Calculated properties

| Crystal | Space group | Theory | E_f [eV per atom] |
|---|---|---|---|
| MoNi3O6 | C2/m, No. 12 | r2SCAN+U | -1.4 |